CrIr4, (110) film, about 8 Å thick ({210} on the underlying cubic axes), with Co for the outermost Ir | PBEsol+DMFT | largest local d moment surviving at long times in the paramagnet: 1.081 μB | instantaneous d-shell moment (maximum over sites): 2.334 μB | QP mass enhancement: 2.004
LaCu3O4 in Pm-3n | PBEsol+DMFT | largest local d moment surviving at long times in the paramagnet: 0.133 μB | instantaneous d-shell moment (maximum over sites): 0.626 μB